| Formula | Symmetry | Method | mh* (harmonic average over directions) [m_0] |
|---|---|---|---|
| Ga₂InP₃ | I4̄m2, tetragonal | rVV10 | 0.171 |